DFT results

Crystal, Symmetry, Method, Result
Nb₃Ir₂Pd, #123, r2SCAN, average Bader volume of Nb 13.3 Å³; average Bader volume of Ir 18.8 Å³; average Bader volume of Pd 18.3 Å³
TaFePt₆, #123, r2SCAN, average Bader volume of Ta 11.5 Å³; average Bader volume of Fe 9.9 Å³; average Bader volume of Pt 16.6 Å³
GdCoSi, #129, r2SCAN, average Bader volume of Gd 19.8 Å³; average Bader volume of Co 13.4 Å³; average Bader volume of Si 19.4 Å³
Ba₂Zn₆Sn₃, #189, r2SCAN, average Bader volume of Ba 27.6 Å³; average Bader volume of Zn 20.3 Å³; average Bader volume of Sn 31.1 Å³
BaPtAs, P213, r2SCAN+rVV10, average Bader volume of Ba 26.5 Å³; average Bader volume of Pt 27.3 Å³; average Bader volume of As 22.3 Å³
CdSnBi₂, #122, r2SCAN+rVV10, average Bader volume of Cd 28.9 Å³; average Bader volume of Sn 34.2 Å³; average Bader volume of Bi 43.5 Å³
C₁₃H₂₁NO₂, #2, r2SCAN+rVV10, average Bader volume of C 9.4 Å³; average Bader volume of H 6.1 Å³; average Bader volume of O 17.0 Å³; average Bader volume of N 13.0 Å³
RaGdAgSe₃, #63, r2SCAN+rVV10, average Bader volume of Ag 20.4 Å³; average Bader volume of Ra 30.6 Å³; average Bader volume of Gd 17.4 Å³; average Bader volume of Se 33.0 Å³
BaSrPdCu, R3m, r2SCAN+rVV10, average Bader volume of Ba 40.3 Å³; average Bader volume of Sr 40.8 Å³; average Bader volume of Pd 31.1 Å³; average Bader volume of Cu 22.9 Å³
NbCoB, #11, r2SCAN, average Bader volume of Nb 12.0 Å³; average Bader volume of Co 10.8 Å³; average Bader volume of B 9.9 Å³
matlockite-type SrClF, P4/nmm, r2SCAN, average Bader volume of Sr 16.9 Å³; average Bader volume of Cl 29.0 Å³; average Bader volume of F 13.5 Å³
Cs₂Mg(SCN)₄·2H₂O, #15, r2SCAN+rVV10, average Bader volume of Cs 35.4 Å³; average Bader volume of Mg 4.8 Å³; average Bader volume of C 10.3 Å³; average Bader volume of O 17.1 Å³; average Bader volume of N 19.6 Å³; average Bader volume of H 2.6 Å³
LaAu₄Ge₂, #65, r2SCAN, average Bader volume of La 22.0 Å³; average Bader volume of Au 21.1 Å³; average Bader volume of Ge 17.1 Å³
Rb₂PbTe₂, #14, r2SCAN+rVV10, average Bader volume of Rb 32.2 Å³; average Bader volume of Pb 34.1 Å³; average Bader volume of Te 60.2 Å³
Ba₃AuGa, #69, r2SCAN, average Bader volume of Ba 32.3 Å³; average Bader volume of Au 40.6 Å³; average Bader volume of Ga 43.4 Å³
Mg₃MnO₄, #139, r2SCAN+U, average Bader volume of Mg 4.6 Å³; average Bader volume of Mn 9.1 Å³; average Bader volume of O 13.9 Å³